crystal  symmetry  case  functional  remark  highest-frequency Γ mode without LO–TO splitting [cm⁻¹]
orthorhombic Ga₂Ru  Fddd  (100) in-plane biaxial strain of +1%  r2SCAN meta-GGA  without LO-TO splitting  283